compound	space group	theory	result
ZnRu2O6	P42/mnm	r²SCAN	V/N 10.6 A^3/atom
Ba3MoO6	R-3	HSE	calculated min. direct gap 3.79 eV